| Crystal | Symmetry | Theory | Volume [Å³ per atom] |
|---|---|---|---|
| PtRh$_2$Zn$_4$ | I4/mmm | r2SCAN | 14.9 |
| Ga$_2$IrSr$_8$ | C2/m | r2SCAN | 36.2 |
| HfIn$_2$Pd$_9$ | P4/mmm | r2SCAN | 15.9 |
| AsCaCl$_6$K | P312 | r2SCAN+rVV10 | 29.1 |
| BCaIr$_2$Zn$_2$ | P4/mmm | r2SCAN | 15.9 |
| Pd$_5$Zn$_3$ | Cmmm | r2SCAN | 14.3 |
| Na$_3$O$_6$PaSr$_2$ | C2/m | r2SCAN | 15.4 |
| Bi$_5$La$_6$Sn | C2/m | r2SCAN+rVV10 | 36.1 |